Formula	Space group	Theory	Remark	Result
monoclinic InAsSb2Se2Te4	Pm, No. 6	LDA	doubtful: it includes the strain energy of another functional's geometry	formation energy -0.1 eV per atom
GaAlB3N5	R3m	PBEsol	-	hole mass (harmonic mean over directions) 0.974 m_e; shear modulus (Hill average) 164.6 GPa; Young's modulus (Hill average) 410.5 GPa; elastic constant C11 489.3 GPa; elastic constant C12 165.8 GPa
cubic K2HfTaO6	Fm-3m, No. 225	LDA	-	volume 13 Å³ per atom
monoclinic Sc2InGaN4	C2/m, No. 12	GW (G0W0@r2SCAN)	-	calculated band gap 2.9 eV
tetragonal LaNiAl3	I4mm, No. 107	r2SCAN	-	resistivity at 300 K 23 μΩ cm
cubic Ra2YAsO6	Fm-3m, No. 225	r2SCAN	-	elastic Debye temperature 446.7 K
monoclinic Fe6Co4MnNi	C2/m, No. 12	PET-OMat-S (machine-learned potential)	-	lowest optical phonon at the zone centre (negative if imaginary) 88.28 cm⁻¹
BSiSbN4	R3	MS0	-	formation energy -0.4 eV per atom